2D heterostructure ZrS₃/WSeS by HSE06 with r2SCAN's spin-orbit shift -> calculated lower sheet's gap 1.90 eV, calculated upper sheet's gap 2.01 eV
2D heterostructure HfS₂/MoS₂ by HSE06 with r2SCAN's spin-orbit shift -> calculated lower sheet's gap 2.07 eV, calculated upper sheet's gap 2.01 eV
GaS on HfNI by HSE06 with r2SCAN's spin-orbit shift -> calculated lower sheet's gap 1.37 eV, calculated upper sheet's gap 3.30 eV
2D heterostructure GaS/Sb₂Te₂Se by HSE06 with r2SCAN's spin-orbit shift -> calculated lower sheet's gap 0.762 eV, calculated upper sheet's gap 3.30 eV
2D heterostructure HfSe₂/CdPSe₃ by HSE06 with r2SCAN's spin-orbit shift -> calculated lower sheet's gap 2.37 eV, calculated upper sheet's gap 1.13 eV
Sb2Te3 on HfSSe by HSE06 with r2SCAN's spin-orbit shift -> calculated lower sheet's gap 1.41 eV, calculated upper sheet's gap 0.718 eV
Mo0.75W0.25Te2 on ZrNCl by HSE06 with r2SCAN's spin-orbit shift -> calculated lower sheet's gap 2.88 eV, calculated upper sheet's gap 1.33 eV
2D heterostructure Mo₀.₂₅W₀.₇₅S₂/HfSe₂ by HSE06 with r2SCAN's spin-orbit shift -> calculated lower sheet's gap 1.13 eV, calculated upper sheet's gap 2.05 eV
2D heterostructure ZrSeS/PtTe₂ by HSE06 with r2SCAN's spin-orbit shift (remark: unreliable, as it has next to no gap) -> calculated lower sheet's gap 0.646 eV, calculated upper sheet's gap 1.38 eV
2D heterostructure Cu₂WS₄/phosphorene by HSE06 with r2SCAN's spin-orbit shift -> calculated lower sheet's gap 1.55 eV, calculated upper sheet's gap 2.48 eV
In2Se3-tet on PtO2 by HSE06 with r2SCAN's spin-orbit shift -> calculated lower sheet's gap 3.43 eV, calculated upper sheet's gap 1.50 eV